{"formula": "hydroxylated alpha-phase Al2O3 (0001) with 15.3 × 10¹⁴ bridging OH groups per cm²", "case": "C atom (in a molecule with no bond to the surface; bonded to 4 C) of intact adsorbed tBuCOOH, at a coverage of 0.73/nm²", "xc": "r²SCAN on r²SCAN+rVV10 geometries", "Bader charge of C (ground state) [e]": 0.10, "Bader charge of C (with the core hole, counting its charge) [e]": -0.98, "adsorbate's gain of Bader electrons with the core hole (which overstates the charge transfer)": 0.07}
{"formula": "4H-SiC", "sg": "P63mc, No. 186", "case": "defect pair of the hydrogen interstitial and a scandium substitutional on silicon, 4H polytype, charge 0, on the Si site with 4 C at 1.88 to 1.89 Å, atom: C with 3 Si at 1.83 to 1.84 Å and 1 Sc at 2.11 Å, 2.1 Å from the defect", "xc": "r2SCAN meta-GGA", "Bader charge of C (ground state) [e]": -2.62, "change in the Bader charge of C (from the perfect crystal) [e]": 0.11}
{"formula": "SiO2(101) (α-cristobalite, OSiMe3: 2.4 nm⁻², OH: 2.4 nm⁻²)", "case": "C atom (in C5H5F3O2; bonded to 3 H and C) of reacted trifluoroacetylacetone (enol) (turned into C6H8F3O2 (with CH3 from the slab, on Si)), at a coverage of 0.61/nm²", "xc": "r²SCAN on r²SCAN+rVV10 geometries", "remark": "one of several forms of this termination; other products may be lower", "Bader charge of C (ground state) [e]": 0.00, "Bader charge of C (with the core hole, counting its charge) [e]": -1.15, "adsorbate's gain of Bader electrons with the core hole (which overstates the charge transfer)": 0.11}
{"formula": "HfO2 (amorphous, 6.7 surface F per nm²)", "case": "C atom (bonded to 3 H and In; C-In 2.19 Å) of intact adsorbed InMe3, at a coverage of 0.84/nm²", "xc": "r²SCAN on r²SCAN+rVV10 geometries", "remark": "one small patch, and a learned potential made the glass; the surface is metastable, as it has a lower form", "Bader charge of C (ground state) [e]": -0.47, "Bader charge of C (with the core hole, counting its charge) [e]": -1.21, "adsorbate's gain of Bader electrons with the core hole (which overstates the charge transfer)": 0.12}
{"formula": "hydroxylated hexagonal La2O3(0001), with 10.0 OH per nm²", "case": "C atom (in C7H11HfN; bonded to H, 2 C and Hf; one of 5 alike) of the adsorbed product of the step O-H* + O-Hf(C5H5)(NMe2)2* → (O)2Hf(C5H5)(NMe2)* + HNMe2 (earlier: HfCp(NMe2)3 binds at O-H and loses NMe2 as HNMe2), coverage 0.83 per nm²", "xc": "r²SCAN on r²SCAN+rVV10 geometries", "remark": "one of several forms of this termination; the surface is metastable, as it has a lower form; the product may have lower forms", "Bader charge of C (ground state) [e]": -0.16, "range of the initial-state C 1s shifts over the like atoms (highest less lowest) [eV]": 0.12}
{"formula": "bare (0001) face of beta-Si3N4", "case": "C atom (bonded to 3 H and C; C-C 1.51 Å) of intact adsorbed GaEt3, at a coverage of 0.67/nm²", "xc": "r²SCAN on r²SCAN+rVV10 geometries", "remark": "the surface is metastable, as it has a lower form; partly dissociated, with a bond stretched by over 18%; at best metastable, as a reacted form is lower", "Bader charge of C (ground state) [e]": -0.10, "Bader charge of C (with the core hole, counting its charge) [e]": -1.13, "adsorbate's gain of Bader electrons with the core hole (which overstates the charge transfer)": 0.21}
{"formula": "clean Co(0001) surface", "case": "C atom (bonded to 3 H and C) of intact adsorbed BuSH, at a coverage of 1.19/nm²", "xc": "r²SCAN on r²SCAN+rVV10 geometries", "remark": "at best metastable, as a reacted form is lower; the hole is probably overscreened in this small cell", "Bader charge of C (with the core hole, counting its charge) [e]": -1.10, "adsorbate's gain of Bader electrons with the core hole (which overstates the charge transfer)": 0.40}